Calculated properties

According to RPBE on rescaled r²SCAN geometries, a freestanding 0.59-nm-thick (001)-oriented thin film of TaAs [I41md, #109] (asymmetric slab of 4 atomic layers, ordered O adlayer (8.4 atoms/nm²) on the Ta-terminated top surface) (remark: this method missed its lab check on elements' work functions) has a mean work function φ (upper and lower surfaces) of 4.96 eV.
At the rev-vdW-DF2//r²SCAN+rVV10 level, the clean Ru(10-10) surface after uptake of 13.1 N atoms/nm² (A = 0.92 nm² per surface cell) (remark: a rebuilt layer, which a real surface needn't reach; r2SCAN+rVV10 missed its lab check on level shifts; r2SCAN+rVV10's magnetism here may be an artefact) shows an electronic work function of 5.14 eV and a modification-induced work function change, ΔΦ of 0.12 eV.
According to PBEsol on rescaled r²SCAN geometries, a freestanding 1.96-nm-thick (0001)-oriented thin film of Ta2N [P-3m1, #164] (12-atomic-layer slab, Ta-terminated on both sides, unrelaxed spacing of 1.26 Å to the subsurface N layer) (remark: this method missed its lab check on elements' work functions) has an electron work function of 5.00 eV.
According to r²SCAN+rVV10, a rearranged form of bare C54-TiSi2(001), after adsorbing 0.6 O per nm² (A = 1.57 nm² per surface cell) (remark: a rebuilt layer, which a real surface needn't reach) has an electronic work function of 4.50 eV and a modification-induced work function change, ΔΦ of 0.00 eV.
At the RPBE on rescaled r²SCAN geometries level, a free-standing 1.3 nm thick (110) film of Al3Sc [Pm-3m] (9 atomic layers, both faces Al-terminated, with 4.2 Cl atoms/nm² adsorbed in an ordered layer on the top face) (remark: this method missed its lab check on elements' work functions) shows a mean work function φ (upper and lower surfaces) of 4.16 eV.
At the rev-vdW-DF2 level, CH2CHCH2(ads) on Ir(100) (lateral cell area: 1.19 nm²) (remark: a forced packing, past saturation) shows a work function at an adsorbate density of 6.7 nm⁻² of 4.38 eV and a mean net charge per adsorbate from Bader analysis, coverage 6.7 per nm² of -0.19 e.
At the rev-vdW-DF2//r²SCAN+rVV10 level, the clean Pd(111) surface after uptake of 11.4 O atoms/nm² (A = 0.79 nm² per surface cell) (remark: a rebuilt layer, which a real surface needn't reach; its electronic state is in doubt; r2SCAN+rVV10 missed its lab check on level shifts; r2SCAN+rVV10's magnetism here may be an artefact) shows an electronic work function of 6.39 eV and a modification-induced work function change, ΔΦ of 0.89 eV.
At the RPBE//r²SCAN+rVV10 level, the clean Mo(211) surface after uptake of 8.3 Br atoms/nm² (A = 0.97 nm² per surface cell) (remark: r2SCAN+rVV10 missed its lab check on level shifts; r2SCAN+rVV10's magnetism here may be an artefact) shows an electronic work function of 4.50 eV and a modification-induced work function change, ΔΦ of 0.57 eV.
At the RPBE//r²SCAN+rVV10 level, the clean Rh(100) surface after uptake of 0.9 S atoms/nm² (A = 1.15 nm² per surface cell) (remark: r2SCAN+rVV10 missed its lab check on level shifts) shows an electronic work function of 4.96 eV and a modification-induced work function change, ΔΦ of 0.04 eV.
According to rev-vdW-DF2, an adlayer of CuCp on Al/Cu-terminated η2-CuAl(001) (axes b < c < a) (lateral cell area: 1.48 nm²) has a work function at an adsorbate density of 0.7 nm⁻² of 3.88 eV, a mean net charge per adsorbate from Bader analysis, coverage 0.7 per nm² of -0.55 e, a work function at an adsorbate density of 1.4 nm⁻² of 4.00 eV, a mean net charge per adsorbate from Bader analysis, coverage 1.4 per nm² of -0.99 e, a work function at an adsorbate density of 2.0 nm⁻² of 3.84 eV and a mean net charge per adsorbate from Bader analysis, coverage 2.0 per nm² of -0.56 e.
At the RPBE on rescaled r²SCAN geometries level, a freestanding nanowire (growth direction [001], diameter 0.74 nm) of Cu3Al [Pmmn, #59] (a shorter than b, 16 atoms per repeat, as Al4Cu12) (remark: this method missed its lab check on elements' work functions) shows an electron work function of 4.32 eV.
At the r2SCAN meta-GGA level, a freestanding nanowire (growth direction [001], diameter 1.3 nm) of HfSi2 [Cmcm, #63] (30 atoms/cell, cell formula Hf10Si20) (remark: this method missed its lab check on elements' work functions) shows an electron work function of 3.78 eV.
According to RPBE on rescaled PBEsol geometries, a freestanding nanowire (growth direction [111], diameter 0.47 nm) of Ni [Fm-3m, #225] (10-atom repeat unit) (remark: this method missed its lab check on elements' work functions) has an electron work function of 4.21 eV.
At the rev-vdW-DF2 level, a Cp adlayer on aluminum-terminated NiAl(100) (lateral cell area: 1.0 nm²) shows a work function at an adsorbate density of 4.0 nm⁻² of 3.58 eV and a mean net charge per adsorbate from Bader analysis, coverage 4.0 per nm² of -1.41 e.
At the r2SCAN meta-GGA level, a freestanding nanowire (growth direction [100], diameter 0.46 nm) of Nb [Im-3m, #229] (3-atom repeat unit) (remark: this method missed its lab check on elements' work functions; magnetic here, unlike the bulk, perhaps spuriously) shows an electron work function of 3.48 eV.
According to r2SCAN meta-GGA, a freestanding nanowire (growth direction [0001], diameter 0.44 nm) of Pt2Al3 [P-3m1, #164] (5 atoms/cell, cell formula Al3Pt2) (remark: this method missed its lab check on elements' work functions) has an electron work function of 4.40 eV.